With PBEsol on r2SCAN geometries, we obtain for amorphous W₄N with one added Ga atom (starting positions at the largest voids, after relaxation, mean over sites) (remark: not checked against measurements; a learned potential made the glass; the glass settled further at some sites) a heat of solution relative to bulk Ga of 0.55 eV.

With r2SCAN+rVV10 on rescaled r2SCAN geometries, we obtain for the bound Cl–vacancy pair, with the vacancy on the Rh site, in RhSi [Pnma] (Cl neighbouring 4 Si and 1 Rh, vacancy creation included, Cl from HCl precursor giving off H₂, Rh removed to its elemental phase) (remark: not checked against measurements) a heat of solution without zero-point correction of 5.01 eV and a solution energy including r2SCAN zero-point energy of 5.02 eV.

Calculations on the Pt_Mo defect in MoN [Pnma] (rich limits from the elemental reference phases or the onset of spontaneous vacancy formation, neglecting secondary compound phases) with RPBE on r2SCAN geometries (remark: not checked against measurements; the perfect host can distort, which makes this less sure) yield a solution energy of Pt under Mo-rich conditions, relative to bulk Pt of 3.70 eV and a solution energy of Pt under N-rich conditions, relative to bulk Pt of 3.26 eV.

Calculations on Ta on Al's site in NbAl3 [I4/mmm] (the lowest of the inequivalent sites, rich limits set by the pure elements or spontaneous vacancies, ignoring other compounds) with optB86b-vdW on r2SCAN geometries (remark: not checked against measurements) yield a solution energy of Ta under Nb-rich conditions, relative to bulk Ta of 0.81 eV and a solution energy of Ta under Al-rich conditions, relative to bulk Ta of 1.37 eV.

With RPBE on r2SCAN geometries, we obtain for amorphous Cu₅₀Zr₅₀ with one added Ta atom (starting positions at the largest voids, after relaxation, mean over sites) (remark: not checked against measurements; a learned potential made the glass) a heat of solution relative to bulk Ta of 1.12 eV and a saddle-point energy of the lowest-barrier hop relative to bulk Ta of 1.96 eV.

With DD-PBE0 on r2SCAN geometries, we obtain for one excess Pd atom in hydrogenated a-SiCN at 39 at.% H (+1 charge state, Fermi level at the middle of the gap, averaged over supercells using the most stable site in each) (remark: not checked against measurements; the glass is a bond-switching model) a solution energy relative to a free Pd atom of -0.77 eV.

Calculations on interstitial Ag in a-SiN:H with 20 at.% H (+1 charge state, Fermi level at the middle of the gap, averaged over supercells using the most stable site in each) with PBEsol on r2SCAN geometries (remark: not checked against measurements; the glass is a bond-switching model; the glass settled further in some cells; the guest binds to a flaw of the glass in some cells) yield a heat of solution relative to bulk Ag of 1.66 eV and a solution energy relative to a free Ag atom of -1.42 eV.

With optB86b-vdW on r2SCAN geometries, we obtain for the W_Al defect in RhAl [Pm-3m] (remark: not checked against measurements) a solution energy of W relative to bulk W and bulk Al of 3.72 eV.

Calculations on the Cr_Hf defect in HfC [Fm-3m] (rich limits from the elemental reference phases or the onset of spontaneous vacancy formation, neglecting secondary compound phases) with PBEsol on r2SCAN geometries (remark: not checked against measurements) yield a solution energy of Cr under Hf-rich conditions, relative to bulk Cr of 2.73 eV and a solution energy of Cr under C-rich conditions, relative to bulk Cr of 1.51 eV.

Calculations on the Y_W defect in WC [P-6m2] (rich limits from the elemental reference phases or the onset of spontaneous vacancy formation, neglecting secondary compound phases) with RPBE on r2SCAN geometries (remark: not checked against measurements; may not be converged with the cell's size) yield a solution energy of Y under W-rich conditions, relative to bulk Y of 3.92 eV and a solution energy of Y under C-rich conditions, relative to bulk Y of 3.51 eV.

With r2SCAN+rVV10 on rescaled r2SCAN geometries, we obtain for the bound O–vacancy pair, with the vacancy on the N site, in Ti₂CN [I4₁/amd] (O coordinated by 6 Ti, vacancy formation energy included, O referenced to O₂ gas and removed N to elemental N) (remark: not checked against measurements) a heat of solution without zero-point correction of -1.94 eV and a solution energy including r2SCAN zero-point energy of -1.92 eV.

With r2SCAN+rVV10 on rescaled r2SCAN geometries, we obtain for the bound He–vacancy pair, with the vacancy on the Si site, in RuSi [Pm-3m] (He adjacent to 8 Ru and 6 Si, E_f(vacancy) included, reference states: He gas for the solute, pure Si for the removed atom) (remark: not checked against measurements) a heat of solution without zero-point correction of 1.92 eV and a solution energy including r2SCAN zero-point energy of 2.02 eV.